{"formula": "H-terminated Si(100)-(2×1), one H per surface dimer atom", "case": "reaction Si-H* + HfCl4 → Si-Cl* + HfHCl3, 1.18 nm² surface unit cell, gas-phase pressure of 10 Pa", "xc": "transition-state theory on rev-vdW-DF2//r2SCAN+rVV10", "remark": "not checked against measurements", "Arrhenius activation energy for desorption of the gaseous product at 250 °C [eV]": 0.48, "decadic logarithm of the rate constant for release of the gaseous product from the surface in s⁻¹ at 250 °C": 12.8}
{"formula": "interstitial hydrogen close to the interface between Al2O3 and Al0.25Ga0.75N(0001)", "case": "1.4 Å into the amorphous Al2O3 from interface 1, the Ga face, (0001), of Al0.25Ga0.75N against Al2O3, bonded to 1 H at charge +1, bonded to 1 Al + 1 Ga at charge -1, Fermi level at the VBM of Al0.25Ga0.75N, against H2 molecules", "xc": "HSE06", "remark": "one site in one model; its depth differs with its charge; not checked against measurements", "defect formation energy in charge state -1 [eV]": 4.15}
{"formula": "chlorine substituted for scandium at the coincidence-site-lattice (CSL) interface of Al3Sc(111) and Ru(0001)", "case": "on the Sc site 1.3 Å from the interface, 1 solute atom per 0.87 nm², 3:13 surface cell match, 16.1° rotation, Ru strained by 2.7% and 2.7%", "xc": "r2SCAN", "remark": "not checked against measurements; an idealized interface, with no sites tried inside the Ru; the solute relaxes over 1 Å off that site", "bulk-to-segregation-site energy difference for the solute, substitutional in bulk Al3Sc as reference (negative = exothermic segregation) [eV]": -0.42}
{"formula": "one C atom filling a monovacancy 2.3 Å beneath the Ru(10-11) surface", "case": "C does not stay on-site when relaxed", "xc": "r2SCAN+rVV10 on rescaled rev-vdW-DF2 geometries", "remark": "the same calculation in rev-vdW-DF2 missed its lab check on pure metals; metastable, as a structure with a displaced host atom lies lower", "E_sub (C from CH4(g) − 2 H2(g), Ru to Ru(s)) [eV]": 4.49, "segregation energy E_seg with respect to the same type of site at a depth of 4.4 Å (negative if this site is favoured) [eV]": -0.30}